[a fit to the RPA's screening (on r2SCAN's bands)] Ra3Lu4O9 [R-3m]: screening parameter = 1.41 Å⁻¹
[a fit to the RPA's screening (on r2SCAN's bands)] RbScO2 [P63/mmc]: screening parameter = 1.42 Å⁻¹